{"compound": "V₂CrMn", "space_group": "P4/mmm", "method": "DFT-PBEsol", "Θ_D (elastic) [K]": 566.0}
{"compound": "Mg5CrNi2O8", "space_group": "P4/mmm", "method": "DFT-r2SCAN", "Θ_D (elastic) [K]": 740.0}
{"compound": "La₃Cu₂Sn₄", "space_group": "C2/m", "method": "DFT-PBEsol", "Θ_D (elastic) [K]": 264.9}
{"compound": "TiCoNiCu", "space_group": "Pmmm", "method": "DFT-HSE06", "Θ_D (elastic) [K]": 491.1}
{"compound": "La₂AsTe", "space_group": "Cmme", "method": "DFT-r2SCAN", "Θ_D (elastic) [K]": 247.0}
{"compound": "In₄AlAs₄Sb", "space_group": "Imm2", "method": "DFT-PBEsol", "Θ_D (elastic) [K]": 241.9}
{"compound": "MgCu2SiSe4", "space_group": "I-42m", "method": "DFT-PBEsol", "Θ_D (elastic) [K]": 268.5}
{"compound": "Ga2InP2As", "space_group": "Pmm2", "method": "PET-MAD-S 1.6 (machine-learned potential)", "Θ_D (elastic) [K]": 336.6}
{"compound": "ordered CdSe₀.₁₂₅Te₀.₈₇₅", "space_group": "Pmm2", "system": "constrained to the Hg₈SeTe₇ lattice", "method": "DFT-PBEsol", "Θ_D (elastic) [K]": 163.7}
{"compound": "SrEu₄Ag₅", "space_group": "P4/mmm", "method": "DFT-PBEsol", "Θ_D (elastic) [K]": 172.4}
{"compound": "NaLiTa₂S₄", "space_group": "P-3m1", "method": "DFT-HSE06", "Θ_D (elastic) [K]": 397.6}
{"compound": "HfPd₂Cu", "space_group": "Pmmn", "method": "PET-MAD-S 1.6 (machine-learned potential)", "Θ_D (elastic) [K]": 283.7}
{"compound": "MgInAlTe₄", "space_group": "I-4", "method": "DFT-r2SCAN", "Θ_D (elastic) [K]": 185.9}
{"compound": "Ti3Pt", "space_group": "Cmcm", "method": "DFT-HSE06", "remark": "doubtful: it relaxed to a cell whose proportions differ from the given one's by over 8%", "Θ_D (elastic) [K]": 268.0}
{"compound": "MgNb₃Ir₂NiIn₂", "space_group": "Amm2", "method": "DFT-r2SCAN", "Θ_D (elastic) [K]": 343.9}
{"compound": "TiRu₂Ni", "space_group": "P4/mmm", "method": "DFT-r2SCAN", "Θ_D (elastic) [K]": 465.5}